Computed values

- Cd2Si3Se7S (Cm): ensemble Monte Carlo (on r2SCAN's valleys corrected by HSE06) fall of the electrons' velocity between the field of its maximum and twice that field 26 %, maximum drift velocity of electrons 1.02 10⁷ cm/s, field at which electrons reach 90% of their maximum velocity 88 kV/cm, electron mobility along the field by Monte Carlo 140 cm²/(V s), field at the electrons' peak velocity 120 kV/cm, mean energy of electrons at 100 kV/cm 0.122 eV
- Zn4TeSe3 (P-43m): ensemble Monte Carlo (on r2SCAN's valleys corrected by HSE06) fall of the electrons' velocity between the field of its maximum and twice that field 29 %, maximum drift velocity of electrons 1.66 10⁷ cm/s, field at which electrons reach 90% of their maximum velocity 21 kV/cm, electron mobility along the field by Monte Carlo 880 cm²/(V s), field at the electrons' peak velocity 29 kV/cm, mean energy of electrons at 100 kV/cm 1.103 eV
- HgAsP (R3m): ensemble Monte Carlo (on r2SCAN's valleys corrected by HSE06) (remark: with imaginary phonons left out, with couplings borrowed from higher states) fall of the electrons' velocity between the field of its maximum and twice that field 3 %, maximum drift velocity of electrons 0.56 10⁷ cm/s, field at which electrons reach 90% of their maximum velocity 33 kV/cm, electron mobility along the field by Monte Carlo 420 cm²/(V s), mean energy of electrons at 100 kV/cm 0.312 eV, mean velocity of electrons over their first 50 nm at 100 kV/cm 0.92 10⁷ cm/s
- Mg4Te3Se (P-4m2): ensemble Monte Carlo (on r2SCAN's valleys corrected by HSE06) fall of the electrons' velocity between the field of its maximum and twice that field 22 %, maximum drift velocity of electrons 1.44 10⁷ cm/s, field at which electrons reach 90% of their maximum velocity 62 kV/cm, electron mobility along the field by Monte Carlo 340 cm²/(V s), field at the electrons' peak velocity 86 kV/cm, mean energy of electrons at 100 kV/cm 0.305 eV
- BeAl2Se4 (Pmn21): ensemble Monte Carlo (on r2SCAN's valleys corrected by HSE06) fall of the electrons' velocity between the field of its maximum and twice that field 3 %, maximum drift velocity of electrons 1.33 10⁷ cm/s, field at which electrons reach 90% of their maximum velocity 37 kV/cm, electron mobility along the field by Monte Carlo 680 cm²/(V s), mean energy of electrons at 100 kV/cm 0.176 eV, mean velocity of electrons over their first 50 nm at 100 kV/cm 1.54 10⁷ cm/s
- YInSe3 (R3m): ensemble Monte Carlo (on r2SCAN's valleys corrected by HSE06) fall of the electrons' velocity between the field of its maximum and twice that field 27 %, maximum drift velocity of electrons 1.23 10⁷ cm/s, field at which electrons reach 90% of their maximum velocity 39 kV/cm, electron mobility along the field by Monte Carlo 350 cm²/(V s), field at the electrons' peak velocity 54 kV/cm, mean energy of electrons at 100 kV/cm 0.545 eV
- Cd3ZnS4 (Pmn21): ensemble Monte Carlo (on r2SCAN's valleys corrected by HSE06) fall of the electrons' velocity between the field of its maximum and twice that field 34 %, maximum drift velocity of electrons 1.96 10⁷ cm/s, field at which electrons reach 90% of their maximum velocity 49 kV/cm, electron mobility along the field by Monte Carlo 520 cm²/(V s), field at the electrons' peak velocity 63 kV/cm, mean energy of electrons at 100 kV/cm 1.050 eV
- In2Ga2AsP3 (C2): ensemble Monte Carlo (on r2SCAN's valleys corrected by HSE06) fall of the electrons' velocity between the field of its maximum and twice that field 32 %, maximum drift velocity of electrons 2.17 10⁷ cm/s, field at which electrons reach 90% of their maximum velocity 7.0 kV/cm, electron mobility along the field by Monte Carlo 4700 cm²/(V s), field at the electrons' peak velocity 9.7 kV/cm, mean energy of electrons at 100 kV/cm 0.693 eV
- Cd3Ga2As2Se2S (Cm): ensemble Monte Carlo (on r2SCAN's valleys corrected by HSE06) fall of the electrons' velocity between the field of its maximum and twice that field 33 %, maximum drift velocity of electrons 2.17 10⁷ cm/s, field at which electrons reach 90% of their maximum velocity 11 kV/cm, electron mobility along the field by Monte Carlo 2300 cm²/(V s), field at the electrons' peak velocity 15 kV/cm, mean energy of electrons at 100 kV/cm 1.125 eV
- MgZnO2 (Cmmm): ensemble Monte Carlo (on r2SCAN's valleys corrected by HSE06) fall of the electrons' velocity between the field of its maximum and twice that field 33 %, maximum drift velocity of electrons 2.48 10⁷ cm/s, field at which electrons reach 90% of their maximum velocity 350 kV/cm, electron mobility along the field by Monte Carlo 300 cm²/(V s), field at the electrons' peak velocity 460 kV/cm, mean energy of electrons at 300 kV/cm 0.156 eV
- AgHgZnInSeS3 (P1): ensemble Monte Carlo (on r2SCAN's valleys corrected by HSE06) fall of the electrons' velocity between the field of its maximum and twice that field 30 %, maximum drift velocity of electrons 1.88 10⁷ cm/s, field at which electrons reach 90% of their maximum velocity 25 kV/cm, electron mobility along the field by Monte Carlo 800 cm²/(V s), field at the electrons' peak velocity 34 kV/cm, mean energy of electrons at 100 kV/cm 1.030 eV
- Zn2TeSe (R3m): ensemble Monte Carlo (on r2SCAN's valleys corrected by HSE06) fall of the electrons' velocity between the field of its maximum and twice that field 29 %, maximum drift velocity of electrons 1.56 10⁷ cm/s, field at which electrons reach 90% of their maximum velocity 19 kV/cm, electron mobility along the field by Monte Carlo 930 cm²/(V s), field at the electrons' peak velocity 25 kV/cm, mean energy of electrons at 100 kV/cm 1.121 eV